{"compound": "gas-phase ligand exchange Ir(EtCp)(CO)2 + AlH3 → IrH(CO)2 + AlH2(EtCp)", "method": "ωB97X-D3(BJ)", "d(Ir-C) for the reacting bond of reactant 1 [angstrom]": 2.23, "Mayer bond index for the Ir-C bond that reacts in the first reactant": 1.79, "Hirshfeld atomic charge on iridium in reactant 1 [e]": 0.04, "second reactant's reacting Al–H bond length [angstrom]": 1.59, "Mayer bond order (MBO) of the reactive Al–H bond in the second reactant": 0.95, "Hirshfeld charge on Al in the second reactant [e]": 0.49}